First-principles data

Ag5CuGe2 (space group Pmm2, orthorhombic) by PW91 => volume 17.4 Å3/atom
MnFe2Co4Ni5 (space group Pmm2, orthorhombic) by GGA-PBE => volume 11.2 Å3/atom
Zr3HfO8 (space group R-3m, rhombohedral) by MACE-MPA-0 (machine-learned potential) => volume 11.3 Å3/atom
PtCoPd (space group P3m1, trigonal) by EAM (force field) => Voigt–Reuss–Hill shear modulus 70.16 GPa, Hill-averaged Young's modulus 191.7 GPa, stiffness matrix element C11 356.4 GPa, stiffness matrix element C12 198.7 GPa, stiffness matrix element C13 171.5 GPa, stiffness matrix element C33 356.9 GPa
CuCo (space group R-3m, rhombohedral) by MACE-MPA-0 (machine-learned potential) => volume 11.4 Å3/atom
GaAl3Sb2As2 (space group Amm2, orthorhombic) by PBE+D4 => computed Eg (direct) 0.541 eV
TaSbS5 (space group I4mm) by r²SCAN => density ρ 3.210 g/cc, mean NN distance 2.359 angstrom, lattice constant a 6.131 angstrom, c-axis length 12.74 angstrom, mean bond length between the Sb site and its 5 nearest neighbours 2.911 angstrom
PdHgPb4 (space group I422, tetragonal), -1% uniaxial strain along [001] by r²SCAN => average transverse strain 0.419 %
TiTa3 (space group R-3m) by revTPSS => computed Eg 0.00 eV
La3NbO7 (space group Cmcm, orthorhombic) by DFT-LDA => computed Eg (direct) 2.994 eV
Mg3CTe (space group Pm-3m, cubic) by GGA-PBEsol (remark: doubtful) => static dielectric constant ε0 28.8
Pt3Se4S2, two-dimensional structure by GGA-PBE => computed Eg 1.49 eV